crystal; symmetry; system; functional; remark; result
Al4Ga2SbAs5; R3; -; MACE-MPA-0 (machine-learned potential); -; "transverse sound velocity vt of the polycrystalline aggregate 2.750 km s⁻¹; Debye temperature from elastic wave velocities 314.8 K"
Ga3Al2P3Sb2; Imm2; -3% equibiaxial strain in (001), other strain components zero; PBE0; -; theoretical Eg 1.4 eV
In3V2NiSe6; P-62m; -; r²SCAN+SOC; -; net magnetization 0.3 μB/atom
Hg2GaAl; C2/m; -; HSE03; -; B0 48 GPa
HgZn3Se3Te; Pmm2; -; DFT (r2SCAN); -; orientationally averaged effective hole mass (harmonic average) 0.197 mₑ
NbTaWMo; Pmmm; -; HSEsol; -; softest optical mode frequency at q = 0 (negative if unstable) 159.2 cm-1
Bi2As2STe5; R3m; with the lattice vectors of Bi2Sb2STe5; rVV10; -; softest optical mode frequency at q = 0 (negative if unstable) -31.75 cm-1
Co2AlGe; P4/mmm; -; DFT (r2SCAN); -; formation energy from the elements -0.3 eV/atom
Ag2ZnSiTe4; I-42m; -; DFT-PBEsol; -; average volume per atom 29 Å3/atom
Sc2PBi; P63/mmc; -; vdW-DF3-opt1; -; average volume per atom 22 Å3/atom
Ga5Si; P-62m; -; DFT-PBEsol; -; "density of electronic states g(E) within roughly 0.2 eV on either side of the Fermi level 0.417 states/eV per atom; direction-averaged ωp 12.18 eV; in-plane Drude plasma frequency 12.21 eV; ħω_p,c 12.11 eV; bulk resistivity × MFP, directional mean 5.183 10⁻¹⁶ Ω m²; basal-plane resistivity scaling figure of merit (ρ0λ) 5.182 10⁻¹⁶ Ω m²"
Ti5Zn; P4/mmm; -; hybrid DFT (HSE06); -; theoretical Eg 0.0 eV
ZnTlAlSeS2Te; P1; -; hybrid DFT (HSE06); -; average volume per atom 26 Å3/atom
La2NiZnC; P4/mmm; -; DFT (r2SCAN); -; ρ0λ along c 8.252 10⁻¹⁶ Ω m²
TaNiCu; P-6m2; -; DFT-PBEsol; without LO-TO splitting; highest phonon wavenumber at q = 0 (without LO–TO splitting) 287 cm-1
Ti4Co3Cu; Pmmm; -; vdW-DF2; doubtful: it includes the strain energy of another functional's geometry; formation energy from the elements -0.3 eV/atom